Zn solute atom in the [001]-tilt Σ5 (310) symmetric grain boundary of bcc Mo (most stable interstitial site, one solute atom per 0.78 nm²) was studied in DFT-r2SCAN (remark: this method missed its lab check), where its segregation energy from a substitutional site in bulk Mo (negative if bound) equals 0.78 eV.